Cr4 Mn3 O12 Sr1 [Im$\bar{3}$, no. 204] by r2SCAN+U => site moments (Mn) 3.42 μB, site moments (Cr) 2.30 μB
Cr2 P3 [C2/m, no. 12] by r²SCAN => elastic constant (C46) -14.9 GPa
Ru1 V1 [P2/m, no. 10] by r²SCAN => mean Bader basin volume (V) 9.4 Å³, mean Bader basin volume (Ru) 17.5 Å³
H3 I1 S1 [R3m, no. 160] by HSE => computed least direct gap 4.79 eV, computed band gap with spin-orbit coupling 4.42 eV, computed least direct gap with spin-orbit coupling 4.62 eV
CrB-type strontium monogermanide [Cmcm, no. 63] by r²SCAN => shear modulus 30.9 GPa, Young's modulus 74.5 GPa, Poisson ratio 0.21, density 4.62 g/cm³, hydrostatic bulk modulus 42.0 GPa, universal anisotropy index 0.20
Ru2HfIn [Fm-3m] by r²SCAN => states at the Fermi level 0.95 per eV per atom
CaGa2Al [Cmcm] by r²SCAN => colour CIELAB (L*) 82, colour CIELAB (a*) -1, colour CIELAB (b*) -5, colour CIELAB (C*) 6
C2 K1 O6 Pb1 [C2/c, no. 15] by r²SCAN => wavelength (dip in reflectance) 640 nm, reflectance (dip in reflectance) 4 %
Au2 Cu5 Pt2 [C2/m, no. 12] by r²SCAN => reflectance (450 nm) 55 %, reflectance (550 nm) 60 %, reflectance (633 nm) 63 %, reflectance (650 nm) 64 %
Ba2Sr(BO3)2 [R-3m] by HSE => computed band gap 5.21 eV
La4 Pd1 Zn1 [F$\bar{4}$3m, no. 216] by r²SCAN => electrons per atom (filled shells, Zn 3d) 10, band centre from the Fermi level (filled shells, Zn 3d) -6.94 eV
magnesium thioaluminate (MgAl$_{2}$S$_{4}$) [R$\bar{3}$m, no. 166] by r2SCAN+rVV10 => shear modulus 23.8 GPa, Young's modulus 60.3 GPa, Poisson ratio 0.27, density 2.39 g/cm³, hydrostatic bulk modulus 37.8 GPa, universal anisotropy index 1.9